First-principles data

clean (100) surface of TiN, inhibitor layer of butanethiol (bound by BuSH → C4H9S* + ½ H2), 1.78 nm² of surface per supercell
functional: r2SCAN+rVV10
remark: this method missed its lab check on layers' densities and losses; its electronic state is in doubt
number of molecules per unit area at saturation (until sites run out or further molecules gain over 0.7 eV less than the first): 5.6 molecules per nm²

bare W(110) surface, inhibitor layer of FC6H4NH2 (bound by FC6H4NH2 → C6H5NF* + ½ H2), 1.48 nm² of surface per supercell
functional: rev-vdW-DF2//r2SCAN+rVV10
remark: r2SCAN+rVV10 missed its lab check on layers' densities and losses
number of molecules per unit area at saturation (until sites run out or further molecules gain over 2.0 eV less than the first): 2.7 molecules per nm²